Calculated properties

According to Boltzmann equation in PET-MAD, on a structure that the potential relaxed and DFT didn't, Ga2CuAsTe2 [I-4m2, #119] (temperature: 300) has a directionally averaged lattice contribution to the thermal conductivity at 300 K (MLFF + BTE) of 12.40 W/m·K, a MLIP-BTE lattice thermal conductivity κL in the best-conducting direction at 300 K of 14.00 W/m·K, a lowest principal lattice thermal conductivity (LTC) at 300 K from a phonon BTE calculation with a machine learning potential (MLP) of 9.21 W/m·K, a lattice thermal conductivity anisotropy ratio κ_max/κ_min at 300 K (BTE, machine-learned potential) of 1.52, a direction-averaged LTC in the isotopically pure limit at 300 K (MLP-based phonon BTE) of 12.73 W/m·K and a MLIP-BTE average phonon linewidth normalized by frequency at 300 K of 0.78 %.

According to Boltzmann equation in PET-MAD, on a structure that the potential relaxed and DFT didn't, Zn2PbSiN4 [Pmn2_1, #31] (temperature: 300) has a directionally averaged lattice contribution to the thermal conductivity at 300 K (MLFF + BTE) of 23.52 W/m·K, a MLIP-BTE lattice thermal conductivity κL in the best-conducting direction at 300 K of 25.31 W/m·K, a lowest principal lattice thermal conductivity (LTC) at 300 K from a phonon BTE calculation with a machine learning potential (MLP) of 21.28 W/m·K, a lattice thermal conductivity anisotropy ratio κ_max/κ_min at 300 K (BTE, machine-learned potential) of 1.19, a direction-averaged LTC in the isotopically pure limit at 300 K (MLP-based phonon BTE) of 24.06 W/m·K and a MLIP-BTE average phonon linewidth normalized by frequency at 300 K of 0.84 %.

At the Boltzmann equation in PET-MAD, on a structure that the potential relaxed and DFT didn't level, ZnAg2GeTe4 [I-4, #82] (temperature: 300) shows a directionally averaged lattice contribution to the thermal conductivity at 300 K (MLFF + BTE) of 1.83 W/m·K, a MLIP-BTE lattice thermal conductivity κL in the best-conducting direction at 300 K of 1.84 W/m·K, a lowest principal lattice thermal conductivity (LTC) at 300 K from a phonon BTE calculation with a machine learning potential (MLP) of 1.82 W/m·K, a lattice thermal conductivity anisotropy ratio κ_max/κ_min at 300 K (BTE, machine-learned potential) of 1.01, a direction-averaged LTC in the isotopically pure limit at 300 K (MLP-based phonon BTE) of 1.85 W/m·K and a MLIP-BTE average phonon linewidth normalized by frequency at 300 K of 2.87 %.

At the Boltzmann equation in PET-MAD, on a structure that the potential relaxed and DFT didn't level, Ga2ZnS4 [I-4, #82] (temperature: 300) shows a directionally averaged lattice contribution to the thermal conductivity at 300 K (MLFF + BTE) of 14.16 W/m·K, a MLIP-BTE lattice thermal conductivity κL in the best-conducting direction at 300 K of 16.90 W/m·K, a lowest principal lattice thermal conductivity (LTC) at 300 K from a phonon BTE calculation with a machine learning potential (MLP) of 12.79 W/m·K, a lattice thermal conductivity anisotropy ratio κ_max/κ_min at 300 K (BTE, machine-learned potential) of 1.32, a direction-averaged LTC in the isotopically pure limit at 300 K (MLP-based phonon BTE) of 14.65 W/m·K and a MLIP-BTE average phonon linewidth normalized by frequency at 300 K of 0.85 %.

According to Boltzmann equation in PET-OMat, on a structure that the potential relaxed and DFT didn't, WMnO4 [P2/c, #13] (temperature: 300) (remark: without scattering by spins) has a directionally averaged lattice contribution to the thermal conductivity at 300 K (MLFF + BTE) of 5.26 W/m·K, a MLIP-BTE lattice thermal conductivity κL in the best-conducting direction at 300 K of 7.40 W/m·K, a lowest principal lattice thermal conductivity (LTC) at 300 K from a phonon BTE calculation with a machine learning potential (MLP) of 3.86 W/m·K, a lattice thermal conductivity anisotropy ratio κ_max/κ_min at 300 K (BTE, machine-learned potential) of 1.92, a direction-averaged LTC in the isotopically pure limit at 300 K (MLP-based phonon BTE) of 5.27 W/m·K and a κL along a at 300 K (MLIP, BTE) of 4.52 W/m·K.

At the Boltzmann equation in PET-MAD, on a structure that the potential relaxed and DFT didn't level, ZnCu2SiTe2S2 [C2, #5] (temperature: 300) shows a directionally averaged lattice contribution to the thermal conductivity at 300 K (MLFF + BTE) of 5.47 W/m·K, a MLIP-BTE lattice thermal conductivity κL in the best-conducting direction at 300 K of 5.80 W/m·K, a lowest principal lattice thermal conductivity (LTC) at 300 K from a phonon BTE calculation with a machine learning potential (MLP) of 5.23 W/m·K, a lattice thermal conductivity anisotropy ratio κ_max/κ_min at 300 K (BTE, machine-learned potential) of 1.11, a direction-averaged LTC in the isotopically pure limit at 300 K (MLP-based phonon BTE) of 5.57 W/m·K and a MLIP-BTE average phonon linewidth normalized by frequency at 300 K of 2.21 %.

According to Boltzmann equation in PET-MAD, on a structure that the potential relaxed and DFT didn't, YGG (Ga5Y3O12) (temperature: 300) has a directionally averaged lattice contribution to the thermal conductivity at 300 K (MLFF + BTE) of 9.46 W/m·K, a MLIP-BTE lattice thermal conductivity κL in the best-conducting direction at 300 K of 9.46 W/m·K, a lowest principal lattice thermal conductivity (LTC) at 300 K from a phonon BTE calculation with a machine learning potential (MLP) of 9.46 W/m·K, a lattice thermal conductivity anisotropy ratio κ_max/κ_min at 300 K (BTE, machine-learned potential) of 1.00, a direction-averaged LTC in the isotopically pure limit at 300 K (MLP-based phonon BTE) of 9.48 W/m·K and a MLIP-BTE average phonon linewidth normalized by frequency at 300 K of 1.70 %. In experiments on it, the thermal conductivity is 9 W/(m K) (garnet).

At the Boltzmann equation in PET-OMat, on a structure that the potential relaxed and DFT didn't level, Na2CuFeO4 [P2/m] (temperature: 300) (remark: without scattering by spins) shows a directionally averaged lattice contribution to the thermal conductivity at 300 K (MLFF + BTE) of 8.41 W/m·K, a MLIP-BTE lattice thermal conductivity κL in the best-conducting direction at 300 K of 10.64 W/m·K, a lowest principal lattice thermal conductivity (LTC) at 300 K from a phonon BTE calculation with a machine learning potential (MLP) of 5.25 W/m·K, a lattice thermal conductivity anisotropy ratio κ_max/κ_min at 300 K (BTE, machine-learned potential) of 2.03, a direction-averaged LTC in the isotopically pure limit at 300 K (MLP-based phonon BTE) of 8.45 W/m·K and a κL along a at 300 K (MLIP, BTE) of 9.34 W/m·K.

According to Boltzmann equation in PET-OMat, on a structure that the potential relaxed and DFT didn't, ZnCo3Fe8O16 [P-4m2] (temperature: 300) (remark: without scattering by spins) has a directionally averaged lattice contribution to the thermal conductivity at 300 K (MLFF + BTE) of 19.36 W/m·K, a MLIP-BTE lattice thermal conductivity κL in the best-conducting direction at 300 K of 20.93 W/m·K, a lowest principal lattice thermal conductivity (LTC) at 300 K from a phonon BTE calculation with a machine learning potential (MLP) of 18.58 W/m·K, a lattice thermal conductivity anisotropy ratio κ_max/κ_min at 300 K (BTE, machine-learned potential) of 1.13, a direction-averaged LTC in the isotopically pure limit at 300 K (MLP-based phonon BTE) of 19.48 W/m·K and a κL along a at 300 K (MLIP, BTE) of 18.58 W/m·K.

At the Boltzmann equation in PET-MAD, on a structure that the potential relaxed and DFT didn't level, Sn3Ca2O8 [C2/m, #12] (temperature: 300) shows a directionally averaged lattice contribution to the thermal conductivity at 300 K (MLFF + BTE) of 9.81 W/m·K, a MLIP-BTE lattice thermal conductivity κL in the best-conducting direction at 300 K of 11.57 W/m·K, a lowest principal lattice thermal conductivity (LTC) at 300 K from a phonon BTE calculation with a machine learning potential (MLP) of 6.34 W/m·K, a lattice thermal conductivity anisotropy ratio κ_max/κ_min at 300 K (BTE, machine-learned potential) of 1.82, a direction-averaged LTC in the isotopically pure limit at 300 K (MLP-based phonon BTE) of 10.01 W/m·K and a MLIP-BTE average phonon linewidth normalized by frequency at 300 K of 1.30 %.

According to Boltzmann equation in PET-MAD, on a structure that the potential relaxed and DFT didn't, In2TeS4 [I4/m, #87] (temperature: 300) has a directionally averaged lattice contribution to the thermal conductivity at 300 K (MLFF + BTE) of 4.05 W/m·K, a MLIP-BTE lattice thermal conductivity κL in the best-conducting direction at 300 K of 4.46 W/m·K, a lowest principal lattice thermal conductivity (LTC) at 300 K from a phonon BTE calculation with a machine learning potential (MLP) of 3.85 W/m·K, a lattice thermal conductivity anisotropy ratio κ_max/κ_min at 300 K (BTE, machine-learned potential) of 1.16, a direction-averaged LTC in the isotopically pure limit at 300 K (MLP-based phonon BTE) of 4.08 W/m·K and a MLIP-BTE average phonon linewidth normalized by frequency at 300 K of 2.73 %.

According to Boltzmann equation in PET-OMat, on a structure that the potential relaxed and DFT didn't, SnFeAg2Se4 [I-42m, #121] (temperature: 300) (remark: without scattering by spins) has a directionally averaged lattice contribution to the thermal conductivity at 300 K (MLFF + BTE) of 1.36 W/m·K, a MLIP-BTE lattice thermal conductivity κL in the best-conducting direction at 300 K of 1.46 W/m·K, a lowest principal lattice thermal conductivity (LTC) at 300 K from a phonon BTE calculation with a machine learning potential (MLP) of 1.15 W/m·K, a lattice thermal conductivity anisotropy ratio κ_max/κ_min at 300 K (BTE, machine-learned potential) of 1.27, a direction-averaged LTC in the isotopically pure limit at 300 K (MLP-based phonon BTE) of 1.36 W/m·K and a κL along a at 300 K (MLIP, BTE) of 1.46 W/m·K.

At the Boltzmann equation in PET-MAD, on a structure that the potential relaxed and DFT didn't level, β-TaON [P2_1/c, #14] (temperature: 300, grain: 20) shows a directionally averaged lattice contribution to the thermal conductivity at 300 K (MLFF + BTE) of 21.21 W/m·K, a MLIP-BTE lattice thermal conductivity κL in the best-conducting direction at 300 K of 22.25 W/m·K, a lowest principal lattice thermal conductivity (LTC) at 300 K from a phonon BTE calculation with a machine learning potential (MLP) of 19.87 W/m·K, a lattice thermal conductivity anisotropy ratio κ_max/κ_min at 300 K (BTE, machine-learned potential) of 1.12, a direction-averaged LTC in the isotopically pure limit at 300 K (MLP-based phonon BTE) of 21.22 W/m·K and a MLIP-BTE average phonon linewidth normalized by frequency at 300 K of 0.95 %.

At the Boltzmann equation in PET-MAD, on a structure that the potential relaxed and DFT didn't level, MgSiN2 [Pna21] (temperature: 300) shows a directionally averaged lattice contribution to the thermal conductivity at 300 K (MLFF + BTE) of 50.10 W/m·K, a MLIP-BTE lattice thermal conductivity κL in the best-conducting direction at 300 K of 51.47 W/m·K, a lowest principal lattice thermal conductivity (LTC) at 300 K from a phonon BTE calculation with a machine learning potential (MLP) of 47.61 W/m·K, a lattice thermal conductivity anisotropy ratio κ_max/κ_min at 300 K (BTE, machine-learned potential) of 1.08, a direction-averaged LTC in the isotopically pure limit at 300 K (MLP-based phonon BTE) of 52.28 W/m·K and a MLIP-BTE average phonon linewidth normalized by frequency at 300 K of 0.45 %.

According to Boltzmann equation in PET-OMat, on a structure that the potential relaxed and DFT didn't, V3CaO7 [Pnma, #62] (temperature: 300, grain: 20) has a directionally averaged lattice contribution to the thermal conductivity at 300 K (MLFF + BTE) of 3.49 W/m·K, a direction-averaged LTC in the isotopically pure limit at 300 K (MLP-based phonon BTE) of 3.50 W/m·K, a MLIP-BTE average phonon linewidth normalized by frequency at 300 K of 1.86 %, a fractional contribution of the wave-like channel to κph at T = 300 K from the BTE using a machine-learning potential (MLP) of 12.30 %, a MLIP-BTE ratio of four-phonon to total scattering for heat-conducting modes at T = 300 K of 19.0 % and a MLIP-BTE mean free path Λ50 at 50% thermal conductivity accumulation at 300 K of 19.1 nm.

At the Boltzmann equation in PET-MAD, on a structure that the potential relaxed and DFT didn't level, Ga2CdTe4 [I-4, #82] (temperature: 300) shows a directionally averaged lattice contribution to the thermal conductivity at 300 K (MLFF + BTE) of 3.65 W/m·K, a MLIP-BTE lattice thermal conductivity κL in the best-conducting direction at 300 K of 4.13 W/m·K, a lowest principal lattice thermal conductivity (LTC) at 300 K from a phonon BTE calculation with a machine learning potential (MLP) of 3.41 W/m·K, a lattice thermal conductivity anisotropy ratio κ_max/κ_min at 300 K (BTE, machine-learned potential) of 1.21, a direction-averaged LTC in the isotopically pure limit at 300 K (MLP-based phonon BTE) of 3.71 W/m·K and a MLIP-BTE average phonon linewidth normalized by frequency at 300 K of 0.98 %.

At the Boltzmann equation in PET-MAD, on a structure that the potential relaxed and DFT didn't level, Zn2HgSeS2 [Cmc2_1, #36] (temperature: 300) shows a directionally averaged lattice contribution to the thermal conductivity at 300 K (MLFF + BTE) of 1.53 W/m·K, a MLIP-BTE lattice thermal conductivity κL in the best-conducting direction at 300 K of 1.83 W/m·K, a lowest principal lattice thermal conductivity (LTC) at 300 K from a phonon BTE calculation with a machine learning potential (MLP) of 1.01 W/m·K, a lattice thermal conductivity anisotropy ratio κ_max/κ_min at 300 K (BTE, machine-learned potential) of 1.82, a direction-averaged LTC in the isotopically pure limit at 300 K (MLP-based phonon BTE) of 1.57 W/m·K and a MLIP-BTE average phonon linewidth normalized by frequency at 300 K of 3.35 %.

At the Boltzmann equation in PET-OMat, on a structure that the potential relaxed and DFT didn't level, VIrO5 [Pnma, #62] (temperature: 300) (remark: without scattering by electrons or spins; metallic, and in good metals electrons carry most of the heat; the lattice part leaves out scattering by electrons, so may be too high) shows a directionally averaged lattice contribution to the thermal conductivity at 300 K (MLFF + BTE) of 6.24 W/m·K, a MLIP-BTE lattice thermal conductivity κL in the best-conducting direction at 300 K of 7.84 W/m·K, a lowest principal lattice thermal conductivity (LTC) at 300 K from a phonon BTE calculation with a machine learning potential (MLP) of 3.49 W/m·K, a lattice thermal conductivity anisotropy ratio κ_max/κ_min at 300 K (BTE, machine-learned potential) of 2.25, a direction-averaged LTC in the isotopically pure limit at 300 K (MLP-based phonon BTE) of 6.25 W/m·K and a κL along a at 300 K (MLIP, BTE) of 7.84 W/m·K.

At the Boltzmann equation in PET-OMat, on a structure that the potential relaxed and DFT didn't level, CrScO3 [Ibca, #73] (temperature: 300) shows a directionally averaged lattice contribution to the thermal conductivity at 300 K (MLFF + BTE) of 15.84 W/m·K, a MLIP-BTE lattice thermal conductivity κL in the best-conducting direction at 300 K of 17.24 W/m·K, a lowest principal lattice thermal conductivity (LTC) at 300 K from a phonon BTE calculation with a machine learning potential (MLP) of 14.64 W/m·K, a lattice thermal conductivity anisotropy ratio κ_max/κ_min at 300 K (BTE, machine-learned potential) of 1.18, a direction-averaged LTC in the isotopically pure limit at 300 K (MLP-based phonon BTE) of 15.88 W/m·K and a MLIP-BTE average phonon linewidth normalized by frequency at 300 K of 0.94 %.

At the Boltzmann equation in PET-MAD, on a structure that the potential relaxed and DFT didn't level, Ga2Zn3CdAg2S8 [P-4, #81] (temperature: 300) shows a directionally averaged lattice contribution to the thermal conductivity at 300 K (MLFF + BTE) of 2.45 W/m·K, a MLIP-BTE lattice thermal conductivity κL in the best-conducting direction at 300 K of 2.51 W/m·K, a lowest principal lattice thermal conductivity (LTC) at 300 K from a phonon BTE calculation with a machine learning potential (MLP) of 2.31 W/m·K, a lattice thermal conductivity anisotropy ratio κ_max/κ_min at 300 K (BTE, machine-learned potential) of 1.09, a direction-averaged LTC in the isotopically pure limit at 300 K (MLP-based phonon BTE) of 2.47 W/m·K and a MLIP-BTE average phonon linewidth normalized by frequency at 300 K of 2.07 %.

At the Boltzmann equation in PET-OMat, on a structure that the potential relaxed and DFT didn't level, SnVO4 [I41md] (temperature: 300) (remark: without scattering by spins) shows a directionally averaged lattice contribution to the thermal conductivity at 300 K (MLFF + BTE) of 9.00 W/m·K, a MLIP-BTE lattice thermal conductivity κL in the best-conducting direction at 300 K of 10.83 W/m·K, a lowest principal lattice thermal conductivity (LTC) at 300 K from a phonon BTE calculation with a machine learning potential (MLP) of 8.09 W/m·K, a lattice thermal conductivity anisotropy ratio κ_max/κ_min at 300 K (BTE, machine-learned potential) of 1.34, a direction-averaged LTC in the isotopically pure limit at 300 K (MLP-based phonon BTE) of 9.09 W/m·K and a κL along a at 300 K (MLIP, BTE) of 8.09 W/m·K.

At the Boltzmann equation in PET-OMat, on a structure that the potential relaxed and DFT didn't level, TaAuO4 [P-1, #2] (temperature: 300, grain: 20) shows a directionally averaged lattice contribution to the thermal conductivity at 300 K (MLFF + BTE) of 12.81 W/m·K, a MLIP-BTE lattice thermal conductivity κL in the best-conducting direction at 300 K of 17.95 W/m·K, a lowest principal lattice thermal conductivity (LTC) at 300 K from a phonon BTE calculation with a machine learning potential (MLP) of 5.11 W/m·K, a lattice thermal conductivity anisotropy ratio κ_max/κ_min at 300 K (BTE, machine-learned potential) of 3.52, a direction-averaged LTC in the isotopically pure limit at 300 K (MLP-based phonon BTE) of 12.81 W/m·K and a MLIP-BTE average phonon linewidth normalized by frequency at 300 K of 1.14 %.

At the Boltzmann equation in PET-MAD, on a structure that the potential relaxed and DFT didn't level, ZrTe4 [P4/mcc, #124] (temperature: 300) (remark: without scattering by electrons; metallic, and in good metals electrons carry most of the heat; the lattice part leaves out scattering by electrons, so may be too high) shows a directionally averaged lattice contribution to the thermal conductivity at 300 K (MLFF + BTE) of 4.23 W/m·K, a MLIP-BTE lattice thermal conductivity κL in the best-conducting direction at 300 K of 5.78 W/m·K, a lowest principal lattice thermal conductivity (LTC) at 300 K from a phonon BTE calculation with a machine learning potential (MLP) of 3.46 W/m·K, a lattice thermal conductivity anisotropy ratio κ_max/κ_min at 300 K (BTE, machine-learned potential) of 1.67, a direction-averaged LTC in the isotopically pure limit at 300 K (MLP-based phonon BTE) of 4.30 W/m·K and a κL along a at 300 K (MLIP, BTE) of 3.46 W/m·K.

According to Boltzmann equation in PET-OMat, on a structure that the potential relaxed and DFT didn't, Co3Na5F12 [P-1, #2] (temperature: 300) (remark: without scattering by spins) has a directionally averaged lattice contribution to the thermal conductivity at 300 K (MLFF + BTE) of 1.34 W/m·K, a MLIP-BTE lattice thermal conductivity κL in the best-conducting direction at 300 K of 1.52 W/m·K, a lowest principal lattice thermal conductivity (LTC) at 300 K from a phonon BTE calculation with a machine learning potential (MLP) of 1.22 W/m·K, a lattice thermal conductivity anisotropy ratio κ_max/κ_min at 300 K (BTE, machine-learned potential) of 1.24, a direction-averaged LTC in the isotopically pure limit at 300 K (MLP-based phonon BTE) of 1.34 W/m·K and a κL along a at 300 K (MLIP, BTE) of 1.23 W/m·K.

According to Boltzmann equation in PET-OMAD, on a structure that the potential relaxed and DFT didn't, SnIn2ZnO6 [R3, #146] (temperature: 300) has a directionally averaged lattice contribution to the thermal conductivity at 300 K (MLFF + BTE) of 5.82 W/m·K, a MLIP-BTE lattice thermal conductivity κL in the best-conducting direction at 300 K of 6.14 W/m·K, a lowest principal lattice thermal conductivity (LTC) at 300 K from a phonon BTE calculation with a machine learning potential (MLP) of 5.18 W/m·K, a lattice thermal conductivity anisotropy ratio κ_max/κ_min at 300 K (BTE, machine-learned potential) of 1.18, a direction-averaged LTC in the isotopically pure limit at 300 K (MLP-based phonon BTE) of 5.86 W/m·K and a MLIP-BTE average phonon linewidth normalized by frequency at 300 K of 2.36 %.

At the Boltzmann equation in PET-MAD, on a structure that the potential relaxed and DFT didn't level, NaGe3P3 [Pmc2_1, #26] (temperature: 300) shows a directionally averaged lattice contribution to the thermal conductivity at 300 K (MLFF + BTE) of 3.95 W/m·K, a MLIP-BTE lattice thermal conductivity κL in the best-conducting direction at 300 K of 9.09 W/m·K, a lowest principal lattice thermal conductivity (LTC) at 300 K from a phonon BTE calculation with a machine learning potential (MLP) of 0.83 W/m·K, a lattice thermal conductivity anisotropy ratio κ_max/κ_min at 300 K (BTE, machine-learned potential) of 11.00, a direction-averaged LTC in the isotopically pure limit at 300 K (MLP-based phonon BTE) of 4.10 W/m·K and a MLIP-BTE average phonon linewidth normalized by frequency at 300 K of 1.23 %.

At the Boltzmann equation in PET-OMat, on a structure that the potential relaxed and DFT didn't level, Rh2Mn2MgO8 [Imm2, #44] (temperature: 300, grain: 20) (remark: without scattering by spins) shows a directionally averaged lattice contribution to the thermal conductivity at 300 K (MLFF + BTE) of 13.67 W/m·K, a MLIP-BTE lattice thermal conductivity κL in the best-conducting direction at 300 K of 17.04 W/m·K, a lowest principal lattice thermal conductivity (LTC) at 300 K from a phonon BTE calculation with a machine learning potential (MLP) of 10.98 W/m·K, a lattice thermal conductivity anisotropy ratio κ_max/κ_min at 300 K (BTE, machine-learned potential) of 1.55, a direction-averaged LTC in the isotopically pure limit at 300 K (MLP-based phonon BTE) of 13.70 W/m·K and a κL along a at 300 K (MLIP, BTE) of 17.04 W/m·K.

At the Boltzmann equation in PET-MAD, on a structure that the potential relaxed and DFT didn't level, Cd4Ge2O10 [Imm2, #44] (temperature: 300) shows a directionally averaged lattice contribution to the thermal conductivity at 300 K (MLFF + BTE) of 1.04 W/m·K, a MLIP-BTE lattice thermal conductivity κL in the best-conducting direction at 300 K of 1.16 W/m·K, a lowest principal lattice thermal conductivity (LTC) at 300 K from a phonon BTE calculation with a machine learning potential (MLP) of 0.84 W/m·K, a lattice thermal conductivity anisotropy ratio κ_max/κ_min at 300 K (BTE, machine-learned potential) of 1.38, a direction-averaged LTC in the isotopically pure limit at 300 K (MLP-based phonon BTE) of 1.04 W/m·K and a MLIP-BTE average phonon linewidth normalized by frequency at 300 K of 7.67 %.

At the Boltzmann equation in PET-OMat, on a structure that the potential relaxed and DFT didn't level, FeCuBi2O6 [R3, #146] (temperature: 300) (remark: without scattering by spins) shows a directionally averaged lattice contribution to the thermal conductivity at 300 K (MLFF + BTE) of 3.43 W/m·K, a MLIP-BTE lattice thermal conductivity κL in the best-conducting direction at 300 K of 3.43 W/m·K, a lowest principal lattice thermal conductivity (LTC) at 300 K from a phonon BTE calculation with a machine learning potential (MLP) of 3.43 W/m·K, a lattice thermal conductivity anisotropy ratio κ_max/κ_min at 300 K (BTE, machine-learned potential) of 1.00, a direction-averaged LTC in the isotopically pure limit at 300 K (MLP-based phonon BTE) of 3.43 W/m·K and a κL along a at 300 K (MLIP, BTE) of 3.43 W/m·K.

At the Boltzmann equation in PET-MAD, on a structure that the potential relaxed and DFT didn't level, GaInMgSe4 [I-4, #82] (temperature: 300) shows a directionally averaged lattice contribution to the thermal conductivity at 300 K (MLFF + BTE) of 5.81 W/m·K, a MLIP-BTE lattice thermal conductivity κL in the best-conducting direction at 300 K of 7.32 W/m·K, a lowest principal lattice thermal conductivity (LTC) at 300 K from a phonon BTE calculation with a machine learning potential (MLP) of 5.05 W/m·K, a lattice thermal conductivity anisotropy ratio κ_max/κ_min at 300 K (BTE, machine-learned potential) of 1.45, a direction-averaged LTC in the isotopically pure limit at 300 K (MLP-based phonon BTE) of 5.93 W/m·K and a MLIP-BTE average phonon linewidth normalized by frequency at 300 K of 0.90 %.

According to Boltzmann equation in PET-MAD, on a structure that the potential relaxed and DFT didn't, Zn2MgTe3 [Cc, #9] (temperature: 300) has a directionally averaged lattice contribution to the thermal conductivity at 300 K (MLFF + BTE) of 15.16 W/m·K, a MLIP-BTE lattice thermal conductivity κL in the best-conducting direction at 300 K of 16.74 W/m·K, a lowest principal lattice thermal conductivity (LTC) at 300 K from a phonon BTE calculation with a machine learning potential (MLP) of 13.13 W/m·K, a lattice thermal conductivity anisotropy ratio κ_max/κ_min at 300 K (BTE, machine-learned potential) of 1.27, a direction-averaged LTC in the isotopically pure limit at 300 K (MLP-based phonon BTE) of 15.73 W/m·K and a MLIP-BTE average phonon linewidth normalized by frequency at 300 K of 0.90 %.

At the Boltzmann equation in PET-MAD, on a structure that the potential relaxed and DFT didn't level, ScLa3O6 [Ia-3, #206] (temperature: 300) shows a directionally averaged lattice contribution to the thermal conductivity at 300 K (MLFF + BTE) of 3.08 W/m·K, a MLIP-BTE lattice thermal conductivity κL in the best-conducting direction at 300 K of 3.08 W/m·K, a lowest principal lattice thermal conductivity (LTC) at 300 K from a phonon BTE calculation with a machine learning potential (MLP) of 3.08 W/m·K, a lattice thermal conductivity anisotropy ratio κ_max/κ_min at 300 K (BTE, machine-learned potential) of 1.00, a direction-averaged LTC in the isotopically pure limit at 300 K (MLP-based phonon BTE) of 3.08 W/m·K and a MLIP-BTE average phonon linewidth normalized by frequency at 300 K of 3.77 %.